Simulation summary

Ga2NP (space group P-3m1, No. 164) / r2SCAN / density: 5.872 g/cm3 / average nearest-neighbor distance ⟨dNN⟩: 2.288 Å / a-axis lattice constant: 3.111 Å / lattice parameter c: 6.222 Å / mean Ga-site bond distance (CN = 3): 2.189 Å
Al5P3As2 (space group I-4m2, No. 119) / PBE / density: 2.865 g/cm3 / average nearest-neighbor distance ⟨dNN⟩: 2.411 Å / a-axis lattice constant: 3.958 Å / lattice parameter c: 27.95 Å / mean Al-site bond distance (CN = 4): 2.423 Å
AgBiO2 (space group R-3m, No. 166) / PBE / density: 9.108 g/cm3 / average nearest-neighbor distance ⟨dNN⟩: 2.476 Å / a-axis lattice constant: 3.605 Å / lattice parameter c: 16.95 Å / mean Ag-site bond distance (CN = 6): 2.604 Å
YSc2InN4 (space group I4/mmm) / r2SCAN / density: 5.763 g/cm3 / average nearest-neighbor distance ⟨dNN⟩: 2.310 Å / a-axis lattice constant: 4.667 Å / lattice parameter c: 9.250 Å / mean In-site bond distance (CN = 6): 2.323 Å